Task: estimate the rev-vdW-DF2 result for the elementary step SiH4* → SiH3* + H* on I-covered Mo(110) with 6.2 preadsorbed I atoms per nm² (in-plane cell area 1.12 nm²) (remark: this method missed its lab check on clean surfaces' barriers; the saddle is mainly another motion than the bond's breaking; the clean surface's value is doubtful; it binds differently on the clean surface).
Answer: transition-state destabilisation relative to the clean surface, both energies referenced to the gas (positive = less stable) 2.32 eV